Simulation summary

| crystal | case | theory | remark | Pt Bader charge (ground state) [e] | QTAIM charge of Pt in the presence of the core hole, including the hole's charge [e] |
|---|---|---|---|---|---|
| uncovered (111) face of platinum | surface Pt atom (bonded to 9 Pt, and to W of the adsorbate; 0.1 Å above the adsorbate-free surface's top heavy atom; Pt-Pt 2.74 to 2.86 Å, Pt-adsorbate W 2.89 Å) beside the adsorbed product of the step W(CO)5* → W(CO)4* + CO* (earlier: W(CO)6 dissociates at its bond to CO), surface coverage 0.94 nm⁻² | r2SCAN on r2SCAN+rVV10 geometries | the program warned about the relaxation's electronic state; the product may have lower forms | -0.14 | -0.07 |